Computed values

With PBEsol, we obtain for Ti4AsInN2 (P-6m2, #187) a density of states within about 0.2 eV of the Fermi level of 0.468 states/eV per atom, a shear modulus (Hill average) of 104.9 GPa, a Young's modulus (Hill average) of 259.4 GPa, an elastic constant C11 of 284.5 GPa, an elastic constant C12 of 89.40 GPa and an elastic constant C13 of 107.9 GPa.
With LDA, we obtain for Zr2RhAu (P4/mmm, #123) a density of states within about 0.2 eV of the Fermi level of 0.953 states/eV per atom and a mean Fermi velocity of 4.753 10⁵ m/s.